MS-B86bl run on Mg2Rh4AlSi (P4/mmm) (remark: doubtful: it includes the strain energy of another functional's geometry) finished: mixing enthalpy with respect to Fm-3m MgRh2Si and Fm-3m MgRh2Al = -37.60 meV/atom